zinc metagermanate ilmenite by hybrid DFT (HSE06) → calculated largest spacing between adjacent energy levels near the Fermi level 4.447 eV, calculated E_gap (HOMO-LUMO) 4.447 eV
hafnia in No. 137, Rh-on-Hf substitution, 1-in-8 replacement by r2SCAN+rVV10 (remark: doubtful) → calculated largest spacing between adjacent energy levels near the Fermi level 1.221 eV; vs observed: HfO2 (phase not stated): band gap = 5.6 eV (approximate, gate dielectric)
Ga3AlSiO8 in Cm, F substituting for O (site 2 of 8), 1 in 16 by hybrid DFT (HSE06) → calculated largest spacing between adjacent energy levels near the Fermi level 4.336 eV, calculated E_gap (HOMO-LUMO) 0.000 eV
InAl3As3Sb in No. 6, Sn-on-Al substitution (next to 4 As), 1-in-12 replacement by hybrid DFT (HSE06) → calculated largest spacing between adjacent energy levels near the Fermi level 1.023 eV, calculated E_gap (HOMO-LUMO) 0.000 eV
ThOI2 in R3m, neutral O vacancy, 28-atom cell by TPSSh → calculated largest spacing between adjacent energy levels near the Fermi level 1.419 eV, calculated E_gap (HOMO-LUMO) 0.992 eV
Ca2ScBiO6 in No. 14, Sb-on-Bi substitution, 1-in-4 replacement by HISS → calculated largest spacing between adjacent energy levels near the Fermi level 4.572 eV, calculated E_gap (HOMO-LUMO) 4.572 eV
BaHOBr in Pnma, Cl substituting for Br, 1 in 8 by r2SCAN+D4 → calculated largest spacing between adjacent energy levels near the Fermi level 5.167 eV, calculated E_gap (HOMO-LUMO) 5.167 eV
Ag2ZnCl4 in No. 82 by hybrid DFT (HSE06) → calculated largest spacing between adjacent energy levels near the Fermi level 3.740 eV, calculated E_gap (HOMO-LUMO) 3.740 eV